First-principles data

Calculations on rock-salt NbC (Fm-3m) with DFT-r2SCAN yield a near-Fermi-level density of states (DOS, window half-width ≈ 0.2 eV) of 0.363 states/eV per atom, a ⟨v_F⟩ of 8.250 10⁵ m/s, a Voigt–Reuss–Hill shear modulus of 203.8 GPa, a Hill-averaged Young's modulus of 501.8 GPa, a C11 of 661.3 GPa and a C12 of 135.7 GPa. Measurements on NbC (Fm-3m) find a shear modulus of 200 GPa (cubic, 293 K), a Young's modulus of 580 GPa, a C11 of 620 GPa (rock salt, single crystal) and a C12 of 200 GPa (rock salt, single crystal). With DFT-r2SCAN, we obtain for HfZrC2 (R-3m) a near-Fermi-level density of states (DOS, window half-width ≈ 0.2 eV) of 0.128 states/eV per atom. With DFT (LDA), we obtain for Pt2SSe3 (Cm) (biaxial ε_∥ = -0.8%, (100) plane) (remark: doubtful) a near-Fermi-level density of states (DOS, window half-width ≈ 0.2 eV) of 0.208 states/eV per atom. With revTPSS, we obtain for rock-salt HfN (Fm-3m) a near-Fermi-level density of states (DOS, window half-width ≈ 0.2 eV) of 0.303 states/eV per atom and a ⟨v_F⟩ of 10.92 10⁵ m/s. With DFT-PBE, we obtain for Ti3CN2 (P-3m1) (+4.5% [0001]/[11-20] shear strain) a near-Fermi-level density of states (DOS, window half-width ≈ 0.2 eV) of 0.387 states/eV per atom, an energy relative to the unstrained structure of 12.38 meV per atom and a τ_shear of 9.001 GPa. Calculations on Ti6InSb (P-6m2) (under 7.5 GPa) with WC yield a near-Fermi-level density of states (DOS, window half-width ≈ 0.2 eV) of 1.042 states/eV per atom. With LAK, we obtain for CsCl-type CaCd a near-Fermi-level density of states (DOS, window half-width ≈ 0.2 eV) of 0.615 states/eV per atom. With r2SCAN+rVV10+SOC, we obtain for V6BC3 (Amm2) a near-Fermi-level density of states (DOS, window half-width ≈ 0.2 eV) of 0.471 states/eV per atom. Calculations on YRu2P2 (I4/mmm) with DFT-r2SCAN yield a near-Fermi-level density of states (DOS, window half-width ≈ 0.2 eV) of 0.343 states/eV per atom. Calculations on TlIn3SbBi3 (Amm2) (biaxial ε_∥ = +1.5%, (001) plane) with DFT-PBE (remark: doubtful) yield a near-Fermi-level density of states (DOS, window half-width ≈ 0.2 eV) of 0.372 states/eV per atom. With DFT-PBE, we obtain for CaCuP (P63/mmc) (biaxial ε_∥ = -0.75%, (0001) plane) (remark: doubtful) a near-Fermi-level density of states (DOS, window half-width ≈ 0.2 eV) of 0.124 states/eV per atom. Calculations on rutile RuO2 with AM05 yield a near-Fermi-level density of states (DOS, window half-width ≈ 0.2 eV) of 0.581 states/eV per atom. With DFT (LDA), we obtain for ZrWSe4 (P2/m) a near-Fermi-level density of states (DOS, window half-width ≈ 0.2 eV) of 0.526 states/eV per atom. With PBE+D3+SOC, we obtain for BaHg2As2 (I4/mmm) (uniaxially strained by +2.4% along [110]) a near-Fermi-level density of states (DOS, window half-width ≈ 0.2 eV) of 0.374 states/eV per atom. With PW91, we obtain for In (Pm-3m) a near-Fermi-level density of states (DOS, window half-width ≈ 0.2 eV) of 0.577 states/eV per atom. Calculations on Hg3SSeTe (Imm2) (at the lattice parameters of Pb3SSeTe) with revPBE (remark: doubtful) yield a near-Fermi-level density of states (DOS, window half-width ≈ 0.2 eV) of 0.147 states/eV per atom. Calculations on Nb2PtCu (P4/mmm) with DFT (LDA) yield a near-Fermi-level density of states (DOS, window half-width ≈ 0.2 eV) of 1.109 states/eV per atom. Calculations on PtMoTe4 (P-3m1) with LDA (VWN) (remark: doubtful) yield a near-Fermi-level density of states (DOS, window half-width ≈ 0.2 eV) of 0.526 states/eV per atom. Calculations on TaN (P63mc) with BLYP yield a near-Fermi-level density of states (DOS, window half-width ≈ 0.2 eV) of 0.223 states/eV per atom and a ⟨v_F⟩ of 2.924 10⁵ m/s. With PBE+D3(BJ), we obtain for In3NPAs (P3m1) a near-Fermi-level density of states (DOS, window half-width ≈ 0.2 eV) of 0.121 states/eV per atom. With DFT-PBEsol, we obtain for PdCoOSe (R3m) (at the lattice parameters of PdCoOTe) a near-Fermi-level density of states (DOS, window half-width ≈ 0.2 eV) of 0.845 states/eV per atom, a ⟨v_F⟩ of 2.140 10⁵ m/s, an electron spin polarization in an energy window around E_F of -39.61 % and a max. atomic spin moment m_s of 2.019 μ_B. Calculations on ScNbZr2Cl6 (Amm2) (at 1.5 GPa) with DFT-r2SCAN yield a near-Fermi-level density of states (DOS, window half-width ≈ 0.2 eV) of 0.413 states/eV per atom. With SCAN, we obtain for In4PSb3 (P3m1) a near-Fermi-level density of states (DOS, window half-width ≈ 0.2 eV) of 0.043 states/eV per atom. Calculations on GdPtHgAg (F-43m) with DFT-r2SCAN yield a near-Fermi-level density of states (DOS, window half-width ≈ 0.2 eV) of 0.483 states/eV per atom, a ⟨v_F⟩ of 7.211 10⁵ m/s, an electron spin polarization in an energy window around E_F of 20.17 % and a max. atomic spin moment m_s of 7.090 μ_B.